Simulation summary

Compound	Space group	System	Functional	Result
CdISb	P2_1/m	-	rVV10	lowest zone-center optical phonon frequency (negative if imaginary) 10.71 1/cm
TaNb3As2P2	Cm	+2.25% biaxial strain in the (001) plane	PBEsol	atomic volume 16.7 Å³ per atom